a single Cu-for-Si substitution in the surface plane of Ti5Si3(0001) with mixed Si/Ti termination was studied in rev-vdW-DF2, where its height of Cu above the clean surface's top atoms equals 0.07 Å, its displacement of Cu from the lattice site equals 0.15 Å, its distance from Cu to the nearest Ti equals 2.49 Å, its Bader charge of Cu equals -0.94 e and its largest displacement of a host atom equals 0.31 Å.
Within HSE06+D3(BJ)//r²SCAN+rVV10, the W_4 cluster on α-cristobalite SiO2(101) (4.9 Si-H/nm²) (most stable configuration found, no reaction with the surface) (remark: the same calculation in r2SCAN+rVV10 missed its lab check; rests on an intact structure that is metastable against reacting with the surface) is found to have a binding energy per atom against isolated adatoms (positive if bound) of 2.92 eV, a binding energy per atom against free atoms (positive if bound) of 3.44 eV and an energy to split into adsorbed clusters of 2 and 2 atoms of 4.91 eV.
Within r²SCAN, a Ga atom (bonded to 4 O; 3.84 Å from the defect) at interstitial H (charge -1; as H on metal; nearest metals Zn at 1.6 Å, Zn at 1.8 Å, Ga at 2.9 Å, Zn at 3.2 Å and Zn at 3.3 Å) in amorphous Ga-Zn oxide (Ga:Zn = 1:1) (remark: not checked against measurements; a learned potential made the glass; usually not the lowest form at this charge; without the cell's charged background, about 0.2 eV higher per unit of positive charge; with the core hole its sign may differ) is found to have an initial-state Ga 1s binding-energy shift (relative to its element's mean in the defect-free film) of -0.27 eV and an initial-state Ga 1s binding-energy shift (relative to the same atom without the defect) of -0.33 eV.
the reaction H2* → 2 H* on Cl-precovered (6.9 nm⁻²), Al/Rh-terminated RhAl(110) (slab area 1.01 × 10⁻¹⁴ cm² per cell) was studied in r²SCAN+rVV10//rev-vdW-DF2 (remark: the same calculation in rev-vdW-DF2 missed its lab check on clean surfaces' barriers), where its activation barrier from the adsorbed reactant equals 0.05 eV, its reverse activation barrier from the separately adsorbed products equals 0.59 eV and its energy of the transition state less that on the clean surface, both relative to the gas equals 0.40 eV.
Within r²SCAN, an H atom (neighbours Ga at 1.55 Å (which has 4 O), Ga at 1.73 Å (5 O); nearest O at 2.28 and 2.33 Å) at interstitial H (charge -1; as H on metal; nearest metals Ga at 1.5 Å, Ga at 1.7 Å, Ga at 2.9 Å, In at 3.0 Å and In at 3.3 Å) in In-Ga-O in the amorphous phase (In:Ga at. ratio 1:1) (remark: such values missed their lab check, which had only other elements; a learned potential made the glass; usually not the lowest form at this charge) is found to have a quadrupole coupling C_Q of ²H of 0.106 MHz and a field-gradient asymmetry η of 0.17.
A free-standing 2.92 nm thick (111) film of TaN (Fm-3m) (23 atomic layers, both faces Ta-terminated, 300 K, current along [1-21]) was studied in PBEsol on rescaled r²SCAN geometries (remark: not checked against measurements), where its ballistic conductance per width equals 35.0 G₀/nm, its ballistic conductance per cross-sectional area equals 0.932 ×10¹⁵ S/m², its ratio to the bulk's ballistic conductance per area equals 0.556 and its ratio to the bulk's conductivity (at the same constant relaxation time) equals 0.387.
the second intermediate in the aqueous cleavage of the Si-O bond of Si(OSiH3)(OH)F-OSiH3 (a cluster model of SiO2) by F⁻ with NH4⁺ (3 further explicit waters, etchant at 1 mol/L, its parts already together, associative path; at this point: adduct) was studied in B3LYP-D4/C-PCM, where its Si-O distance (bond to the leaving group) equals 1.940 Å.
Within PBEsol on HSE06 geometries, Os on Hf's site in monoclinic HfO2 (P21/c) (charge -3, spin 1/2, about C1 symmetry, nucleus: O with 1 Os at 1.97 Å and 2 Hf at 1.98 to 2.10 Å, 1.97 Å from the atom with the most spin) (remark: this charge is never the stable one) is found to have an isotropic ¹⁷O hyperfine coupling a of -1.54 MHz, an axial ¹⁷O hyperfine coupling b (A∥ = a + 2b) of -11.9 MHz, a quadrupole coupling eQVzz/h of ¹⁷O of -2.19 MHz and a net spin on the atom (in its Voronoi cell) of 0.087 electrons.
Within PBEsol, SnAg3 (No. 59) (Strukturbericht D0_a, b < c < a setting, shearing along [010] on (001), other stresses held at zero) (remark: not checked against measurements) is found to have an engineering shear strain at the peak stress of 12 %.
The reaction Si-H* + MgCp2 → Si-C5H5* + MgH(C5H5) (ligand's swap with surface hydrogen) on Si(100)-2×1 fully terminated by H–Si–Si–H dimers (simulation box cross-sectional area: 1.18 nm2) was studied in HSE06-D3(BJ)//r²SCAN+rVV10 (remark: not checked against measurements), where its activation barrier (from the adsorbed state) equals 1.57 eV, its transition-state energy (relative to the separated reactants) equals 0.95 eV, its reverse barrier (from the adsorbed products) equals 0.26 eV and its overall barrier (largest rise from any state to a later one, desorption included) equals 1.66 eV.
a Si vacancy near the interface of SiO2 on the polar faces of 4H-SiC (model 3) (5.8 Å into the 4H-SiC from interface 1, the Si face, (0001), of 4H-SiC against SiO2, at a site bonded to 4 C) was studied in HSE06 (remark: one site in one model; this method missed its lab check), where its transition level above valence band of amorphous SiO2 (-2/-3) equals 5.35 eV and its transition level below conduction band of amorphous SiO2 (-2/-3) equals 2.12 eV.
An O atom (of a hydroxyl; neighbours Zn at 2.02 Å (which has 5 O), In at 2.17 Å (5 O), In at 2.54 Å (6 O); H at 1.007 Å; 1.01 Å from the defect) at interstitial H (charge -1; as a hydroxyl; nearest metals Zn at 2.3 Å, In at 2.6 Å, Ga at 2.8 Å, In at 2.9 Å and Zn at 3.0 Å) in non-crystalline In–Ga–Zn oxide with [In]:[Ga]:[Zn] = 5:1:3 was studied in r²SCAN ΔSCF (remark: a learned potential made the glass; it may ionize in a larger cell; metals trap two of the electrons, and in HSE06 such forms are almost never as stable as charge +1; without the cell's charged background, about 0.2 eV higher per unit of positive charge), where its core-level O 1s binding-energy shift (relative to its element's mean in the defect-free film) equals 0.98 eV.
Within PW6B95-D3(BJ)//ωB97X-D3(BJ), the product complex of the gas-phase protolysis Ru(MeCp)2 + CH3OH → Ru(CH3O)(MeCp) + MeCpH (singlet; MeCpH: 1-methylcyclopentadiene) (remark: not checked against measurements) is found to have an enthalpy at 298 K relative to the separated reactants of 139.1 kJ/mol.
Within r²SCAN ΔSCF, Ti on Si's site next to interstitial H in 4H-SiC (P63mc) (4H polytype, charge +1, on the Si site with 4 C at 1.88 to 1.89 Å, atom: C with 1 H at 1.08 Å and 3 Si at 1.87 Å, 1.1 Å from the defect) (remark: such values missed their lab check) is found to have an initial-state part of the C 1s shift (relative to the same site in the perfect crystal) of 0.69 eV and a final-state (screening) part of the C 1s shift (relative to the same site in the perfect crystal) of 0.14 eV.
Within optB88-vdW//rev-vdW-DF2, the reaction Ni(CH2CHCH2)(Cp)* → Ni(Cp)* + CH2CHCH2* on Ni-terminated δ-Ni2Si(100) (axes b < a < c) precovered with 7.6 H per nm² (slab area 1.05 × 10⁻¹⁴ cm² per cell) (remark: the same calculation in rev-vdW-DF2 missed its lab check on clean surfaces' barriers; the layer rearranges into a higher form than its reference, and a lower one may exist; an adsorbate's ring lies on the surface, and has nearly left its metal; close to its periodic image, so may depend on the cell's size; a lower path may have been missed; only an estimate, as no saddle converged) is found to have an activation barrier from the adsorbed reactant of 0.35 eV.
Within HSE06, a Ga-on-As antisite defect complexed with an As vacancy (Ga_As–V_As) in GaAs (spin state with total moment 1 μB for defect charge -2 and 0 μB for defect charge -3, metastable form of the defect at charge -2) (remark: one charge is never the lowest (negative U); the same atoms are lower as another defect; the carrier moves to other atoms on the way, and a lower barrier may exist; such barriers missed their lab check, and real ones can be far lower) is found to have a Marcus capture barrier (hole capture at charge -3) of 0.81 eV.